Simulation summary

- Mo3VS6Se2 (space group P3m1): HISS largest spin moment on one atom 1.191 μB
- cesium magnesium manganese chloride (Cs₂MgMnCl₆) (space group #139), Te-on-Cl substitution, 1 in every 18 substituted: HSE06 largest spin moment on one atom 4.591 μB
- vanadium tantalum niobium oxide (V₂TaNbO₈) (space group #71), (010) slab, d_slab = 9.8 Å: HSE06 largest spin moment on one atom 1.957 μB
- platinum vanadium selenide (PtV₂Se₆) (space group #12), 2D sheet, number of layers: 2: HISS largest spin moment on one atom 1.718 μB
- alpha-TiCl₃, 2D sheet, layer number N = 1: r2SCAN+D3(BJ) (remark: doubtful: the cells may be in different spin or electronic states, so their differences needn't come from the stated change) largest spin moment on one atom 0.880 μB
- strontium iridium bismuth oxide (Sr₂IrBiO₆) (space group #2): HSEsol (remark: not the ground state; doubtful) largest spin moment on one atom 1.016 μB
- magnesium manganese chloride (MgMn₂Cl₆) (space group #12): r2SCAN (remark: not the ground state) largest spin moment on one atom 4.567 μB
- La2FeCoO6 (space group R-3), (11-20) surface, 5.4 Å film: HSE12 largest spin moment on one atom 3.987 μB
- barium strontium chromium fluoride (BaSr₂CrF₈) (space group #2): r2SCAN+rVV10 largest spin moment on one atom 3.266 μB
- Co₂Ge₃O₈ (100) surface (space group #12), d_slab = 14.3 Å: HSE06 largest spin moment on one atom 2.663 μB
- WTi2O6 (space group P-31m), (10-10) surface, 4.3 Å film: HSEsol largest spin moment on one atom 0.505 μB
- francium rubidium telluride (FrRb₃Te₂) (space group #115), P-on-Te substitution, 1 in every 8 substituted: DD-PBE0 (remark: doubtful: differences from other cells or methods may come from unequal k-meshes, smearings or other settings) largest spin moment on one atom 0.325 μB
- cobalt osmium fluoride (CoOsF₆) (space group #148), (112̄0) slab, d_slab = 7.8 Å: HSE06 largest spin moment on one atom 2.721 μB
- K2TiNbO6 (space group P4mm): HSE06 largest spin moment on one atom 0.345 μB
- zinc chromium aluminum oxide (Zn₂CrAl₃O₈) (space group #166): LDA largest spin moment on one atom 2.999 μB
- intermetallic MnAl₅ (101̄0) surface (space group #189), d_slab = 4.0 Å: r2SCAN+SOC largest spin moment on one atom 3.444 μB, largest orbital moment on one atom, in size 0.014 μB
- spinel MnO₂ (001) surface, d_slab = 6.0 Å: r2SCAN (remark: not the ground state) largest spin moment on one atom 2.684 μB
- K₂MnCl₄Br₂ (101) surface (space group #139), d_slab = 5.7 Å: HISS largest spin moment on one atom 3.482 μB
- Cs₆Li₉SBr₁₄ (space group #8): r2SCAN largest spin moment on one atom 0.573 μB
- K₂MoOF₅ (space group #107): PBEsol largest spin moment on one atom 0.413 μB, hole mass (harmonic mean over directions) 7.471 m_e
- intermetallic MnFeCo₂ (space group #119), neutral Mn monovacancy, cell size N_atoms = 32: PBEsol (remark: doubtful) largest spin moment on one atom 2.321 μB
- vanadium manganese selenide (VMn₂Se₃) (space group #6): r2SCAN+rVV10 (remark: doubtful: it relaxed to a cell whose proportions differ from the given one's by over 8%) largest spin moment on one atom 4.085 μB
- Ruddlesden-Popper Ba₂ZrO₄ (space group #139), Hf-on-Ba substitution, 1 in every 10 substituted: BLYP largest spin moment on one atom 0.005 μB
- magnesium manganese oxide (Mg₃MnO₄) (space group #139), (100) slab, d_slab = 10.6 Å: r2SCAN+rVV10 (remark: not the ground state) largest spin moment on one atom 4.335 μB